Calculated properties

MGGAC predicts that Sc2GeO5 [I4_1/amd, tetragonal] has a hole mass (harmonic mean over directions) of 0.812 m_e.
M11-L gives neutral Ga on the Al site (Ga_Al) (site 1 of 3) in Al3Ga2ScN6 [P3m1, trigonal] (36-atom supercell) a calculated widest gap near the Fermi level of 3.150 eV and a calculated gap between filled and empty levels of 3.150 eV.
DFT (r2SCAN) gives PtCu3RuTa [R3m, rhombohedral] an energy of formation of -0.1 eV/atom.
HSE03 predicts that B4P2AsSb(0 1 0) [Cm, monoclinic] (6.7 Å thin film) has a calculated band gap of 1.1 eV.
hybrid DFT (HSE06) gives substitutional Cd on the Ga site (Cd_Ga) in GaPtSc [P31m, trigonal] (1 in every 9 substituted) a substitution energy of 1.0 eV.
DFT (r2SCAN) predicts that a neutral F interstitial in Mg5VO6 [C2/m] (36-atom cell, from the pure elements) has a defect formation energy of 0.0 eV.
PET-OMAD-S (machine-learned potential) predicts that substitutional Ta on the Bi site (Ta_Bi) in BiY2O2 [I4/mmm, tetragonal] (1 in every 5 substituted) has a substitution energy of 4.6 eV.
DFT (r2SCAN) gives Cu6Pd5Pt [Cmmm, orthorhombic] a lattice constant a of 4.218 Å, a lattice constant b of 12.66 Å, a lattice constant c of 5.959 Å, a density of 11.57 g/cm³, a mean distance to the nearest neighbour of 2.579 Å and a shortest distance between two atoms of 2.577 Å.
DFT-PBEsol predicts that Mo2Ti3Ta [P4/mmm, tetragonal] has a density of states within about 0.4 eV of the Fermi level of 1.436 states/eV per atom, a shear modulus (Hill average) of 37.50 GPa, a Young's modulus (Hill average) of 104.5 GPa, an elastic constant C11 of 261.7 GPa, an elastic constant C12 of 121.5 GPa and an elastic constant C13 of 122.1 GPa.
hybrid DFT (HSE06) predicts that Mo substituting for Zr (14-fold site) in Zr5Si3 [Fmmm] (1 in 20) has a density of states within about 0.4 eV of the Fermi level of 0.698 states/eV per atom.
DFT-PBEsol predicts that NiCo5Mn6 [Immm, orthorhombic] has a density of states within about 0.4 eV of the Fermi level of 0.893 states/eV per atom, a spin polarisation near the Fermi level of 58.98 %, a shear modulus (Hill average) of 110.8 GPa, a Young's modulus (Hill average) of 283.2 GPa, a largest spin moment on one atom of 2.903 μB and a Poisson's ratio (Hill average) of 0.278.
DFT-PBEsol predicts that Au substituting for Zn in TaNiCuZn [F-43m] (1 in 8) has a density of states within about 0.4 eV of the Fermi level of 0.486 states/eV per atom.
SCAN+rVV10 predicts that substitutional Hf on the Sc site (Hf_Sc) (10-fold site) in Zn5PdSc2 [P2_1/m, monoclinic] (1 in every 8 substituted) has a density of states within about 0.4 eV of the Fermi level of 0.411 states/eV per atom.
DFT (r2SCAN) gives neutral Sc on the Ag site (Sc_Ag) in AgScSe2 [R3m, rhombohedral] (28-atom supercell) a mean outward shift of the defect site's first shell of neighbours of -0.076 Å and a largest shift of a host atom of 0.120 Å.
DFT (r2SCAN) predicts that Bi substituting for Ir in LaIrSiN [P4/nmm, No. 129] (1 of 8 replaced) has a substitution energy of 5.5 eV.
BEEF-vdW predicts that Co2Sc5(1 1 0) [C2/c, monoclinic] (10.8 Å thin film) has a calculated band gap of 0.0 eV.
DFT-PBEsol gives Zr3TiFe4H4 [Fmm2] a calculated band gap of 0.0 eV.
DFT (r2SCAN) gives NpB12(0 0 1) [Fm-3m, cubic] (11.1 Å thin film) a net moment of 0.3 μB/atom.
DFT (r2SCAN) predicts that substitutional Fe on the Pt site (Fe_Pt) in Pt4Ru5 [I4/mmm, tetragonal] (1 in every 12 substituted) has a density of states within about 0.4 eV of the Fermi level of 0.903 states/eV per atom, a spin polarisation near the Fermi level of 0.39 %, a net spin moment of the cell of 1.555 μB and a largest spin moment on one atom of 3.162 μB.
hybrid DFT (HSE06) gives PbAgSeF(1 0 0) [P4/nmm, tetragonal] (4.1 Å thin film) a calculated band gap of 2.4 eV.
hybrid DFT (HSE06) gives Zr2Hf2N3 [P-1, triclinic] a density of states within about 0.4 eV of the Fermi level of 0.313 states/eV per atom.
MACE-MPA-0 (machine-learned potential) predicts that Sn substituting for Ge in MnGaGe [P4/nmm] (1 in 8) has a substitution energy of 0.6 eV.
DFT-PBEsol gives In2TeS4(1 0 0) [I4/m, tetragonal] (3.6 Å thin film) a surface energy of 0.5 J/m2.
vdW-DF3-opt2 predicts that Al4ZnAs4Se(11-20) [R3m, rhombohedral] (8.0 Å thin film) has an electron affinity of 4.3 eV.
MS0 gives the (001) surface of HfVGe [P4/nmm] (14.4 Å film) a work function of 2.8 eV.
r2SCAN+D3(BJ) predicts that a sheet of AsS2 [C2, monoclinic] (2 ML) has a cleavage energy of 0.3 J/m2.
HSE03 gives the (001) surface of NiCuTe [P4/nmm] (5.8 Å film) a work function of 4.7 eV.
SCAN+rVV10 gives CoTiSi4(11-20) [R-3m, rhombohedral] (9.0 Å thin film) (remark: doubtful: it includes the strain energy of another functional's geometry) a surface energy of 2.1 J/m2.
WC gives Zn5HgSe2Te4 [P3, trigonal] (remark: doubtful: it includes the strain energy of another functional's geometry) an energy of formation of -0.3 eV/atom.
r2SCAN+rVV10 predicts that Hf3TaFe4 [P4/mmm] has a net moment of 0.2 μB/atom.
DFT (r2SCAN) gives neutral Ga on the Sb site (Ga_Sb) (next to 4 Ga) in ordered Ga0.5Al0.5As0.5Sb0.5 [P3m1, trigonal] (36-atom cell, μi = μi(pure element)) (remark: doubtful) a defect formation energy of 1.1 eV.
DFT-PBEsol predicts that Ni3Fe2Mn(1 0 1) [P4/mmm, tetragonal] (4.8 Å thin film) has a work function of 4.5 eV.